First-principles data

CaSn(BO3)2 (10-14) (#148); r²SCAN+rVV10; χ (same functional as the slab calculation) 2.69 eV; ionization energy calculated with the slab's functional 7.45 eV
ZnGaPS (11-20) (#160); r²SCAN+rVV10; χ (same functional as the slab calculation) 3.53 eV; ionization energy calculated with the slab's functional 5.77 eV
chalcopyrite CuAlS2 (101); DFT (r2SCAN); χ (same functional as the slab calculation) 3.33 eV; ionization energy calculated with the slab's functional 5.58 eV